Formula & Case & Theory & Remark & Result \\
\hline
[111] asymmetric tilt GB, 49.1°, (0 1 -1)/(-4 5 -1), in fcc Cu & - & LAK + Landauer transport & the same calculation in r2SCAN missed its lab check; a form of nearly equal energy has another resistance & specific resistance 0.204 fΩ m²; mean electron reflection probability (incident from the (0 1 -1) grain) 19.5 %; mean electron reflection probability (incident from the (-4 5 -1) grain) 18.9 %; Landauer conductance per area 0.9425 ×10¹⁵ S/m² \\
SiO2/Si0.5Ge0.5(001) interface with the Si0.5Ge0.5 strained to Si & Si dangling bond (backed by two Si and one Ge, a model of the Pb1 centre) near the interface, located in Si0.5Ge0.5, interface 1 at a distance of 1.0 Å & HISS & one site in one model; the same calculation in HSE06 failed its lab check on Si and SiC & effective correlation energy U (charge 0) 1.11 eV \\